* BaSrGeTe5 (P1): HSE (remark: doubtful: it includes the strain energy of another functional's geometry) mixing enthalpy with respect to Cm Ba2GeTe5 and Cm Sr2GeTe5 3.863 meV atom⁻¹